Calculated properties

When B_N (site 2 of 3) in Hf2Ti4C3N3 (space group C2, monoclinic) (substituted fraction x = 1/9) is calculated with r2SCAN, the DOS near EF (about ±0.4 eV) is 0.270 states/eV per atom.